Calculated properties

an α-In2Se3-type monolayer of GaInS3 (S-Ga-S-In-S from the bottom), the polar form is the one with its fourfold metal below, uniform polarization reversal at fixed lattice, starting with the fourfold metal below and sixfold above, s is the path length over all atoms; r2SCAN+rVV10 (remark: not checked against measurements); electric potential of the vacuum above relative to the vacuum below at s = 0.32 Å: -1.73 V; electric potential of the vacuum above relative to the vacuum below at s = 0.65 Å: -1.65 V; electric potential of the vacuum above relative to the vacuum below at s = 0.98 Å: -1.53 V; electric potential of the vacuum above relative to the vacuum below at s = 1.31 Å: -1.36 V; electric potential of the vacuum above relative to the vacuum below at s = 1.64 Å: -1.12 V; electric potential of the vacuum above relative to the vacuum below at s = 1.95 Å: -0.84 V